ScTlS2 (P63/mmc) (+5.4% shear strain between [0001] and [1-100]) was studied in GGA-PBEsol, where its mh* (harmonic average over directions) equals 0.304 mₑ, its strain-induced change in total energy equals 5.962 meV/atom and its shear component of the stress tensor equals 1.535 GPa. Within r²SCAN, In₈P₇As (No. 146) (-3.6% axial strain in the [0001] direction) is found to have an average lateral strain of 0.984 %. Within GGA-PBE, InAl₃O₆ (No. 8) is found to have a lattice constant a of 12.40 Å, a cell parameter along the b axis of 3.069 Å, a cell parameter along the c axis of 5.863 Å, a mass density of 4.451 g/cm3, an average nearest-neighbor distance ⟨dNN⟩ of 1.833 Å and an interaxial angle β in the conventional cell of 102.8 deg. Co₂Pd₂Mn (No. 160) ((0001) in-plane biaxial strain of +1.2%) was studied in GGA-PBEsol, where its out-of-plane strain ε⊥ for the (0001) orientation equals -0.849 %. K₂BrI (No. 123) (strained +4.5% in shear between [100] and [001]) was studied in HSE06@PBE, where its computed minimum vertical band gap equals 4.244 eV. Within HSE06@PBE, zinc-blende tin carbide (+1.6% axial strain in the [110] direction) is found to have a computed bandgap energy of 1.41 eV. Within PBEsol+D3, Ga₅PSb₄ (No. 82) is found to have an atomic volume of 26.5 Å³/atom. GaAlO₃ (No. 148) ((0001) in-plane biaxial strain of +1.6%) was studied in PET-MAD-S 1.6+D3(BJ) (machine-learned potential), where its minimum optical phonon frequency ω_min at the Γ point (imaginary modes negative) equals 182.1 cm⁻¹.